With PBEsol, we obtain for a two-dimensional (2D) nanosheet of ReWSSe3 (strained +3% along both in-plane axes) an average distance from each atom to its closest neighbor of 2.447 Å, an out-of-plane distance between the outermost atoms of 3.332 Å, a shortest Re nearest-neighbour distance of 2.361 Å and a longest Re bond length in the first coordination shell of 2.537 Å.
Calculations on TaNbN2 (P-6m2) (on the lattice of TaNbC2) with PBE yield an average distance from each atom to its closest neighbor of 2.273 Å and a mean bond length between the N site and its 6 nearest neighbours of 2.276 Å.